First-principles data

rhombohedral CGeTa2 in R3m, #160 by HSE06 => computed band gap 0.00 eV